DFT results

formula, symmetry, system, method, remark, "first (lowest) phonon-scattering resonance frequency, from phase shifts, whether sharp or broad [THz]"
3C-SiC, F-43m, "C-site Ti, charge +1, 1 unpaired electron, Ti relaxed off the site, like an interstitial beside a vacancy", PBEsol (partly with r2SCAN force constants) + T-matrix, "not checked against measurements; the defect's scattering is probably a little low; a charged defect's resonance can depend on the cell's size; leaves out scattering by the defect's spin or reorientation; from a small supercell, whose images affect the defect strongly; sensitive to a small gap between the defect's levels", 4.7
rhombohedral zinc indium gallium oxide ZnInGaO4, R3m, "In-site Mg, ordered model, charge -1", PBEsol (partly with r2SCAN force constants) + T-matrix, "not checked against measurements; the defect's scattering is probably a little low; a charged defect's resonance can depend on the cell's size; the real, disordered material conducts heat much less well", 3.9
rutile SnO2, P42/mnm, "Ta on Sn's site, charge +1", PBEsol (partly with r2SCAN force constants) + T-matrix, not checked against measurements; the defect's scattering is probably a little low; a charged defect's resonance can depend on the cell's size, 2.2
alpha-Al2O3, R-3c, "Al-site Pd, charge +1", PBEsol (partly with r2SCAN force constants) + T-matrix, not checked against measurements; the defect's scattering is probably a little low; a charged defect's resonance can depend on the cell's size, 8.6
zinc-blende InAs, F-43m, "H interstitial, charge +1", r2SCAN + T-matrix, "not checked against measurements; the defect's scattering is probably a little low; a charged defect's resonance can depend on the cell's size; the host's gap nearly or wholly closes in this functional; rough, as an atom is too loosely held to be harmonic", 2.4
bixbyite In2O3, -, "In-site Sn, S6-symmetric In site, charge +1", PBEsol (partly with r2SCAN force constants) + T-matrix, not checked against measurements; the defect's scattering is probably a little low; a charged defect's resonance can depend on the cell's size, 3.5
Si-I, -, "Ir at a substitutional site, neutral, 1 unpaired electron", HSE06 (partly with r2SCAN force constants) + T-matrix, "not checked against measurements; leaves out scattering by the defect's spin or reorientation; rough, as its electronic state depends on the k-points", 1.7
cubic GaAs, -, "Pt interstitial, neutral", HSE06 (partly with r2SCAN force constants) + T-matrix, "not checked against measurements; rough, as an atom is too loosely held to be harmonic", 0.79
zinc-blende AlAs, -, "Al-site Cr, charge -1, 4 unpaired electrons", r2SCAN + T-matrix, not checked against measurements; the defect's scattering is probably a little low; a charged defect's resonance can depend on the cell's size; leaves out scattering by the defect's spin or reorientation, 1.5
β-Si3N4, -, "Si-site La, charge -1, La relaxed off the site, like an interstitial beside a vacancy", PBEsol (partly with r2SCAN force constants) + T-matrix, not checked against measurements; the defect's scattering is probably a little low; a charged defect's resonance can depend on the cell's size; this method makes the pure crystal's conductivity far too high, 2.3
cubic C, Fd-3m, "Na at a substitutional site, neutral, 3 unpaired electrons", r2SCAN + T-matrix, "not checked against measurements; leaves out scattering by the defect's spin or reorientation; rough, as a distortion around the defect is nearly unstable", 3.0
zinc-blende GeSi, -, "Si-site In, ordered model, charge -1", r2SCAN + T-matrix, "not checked against measurements; the real, disordered material conducts heat much less well", 2.1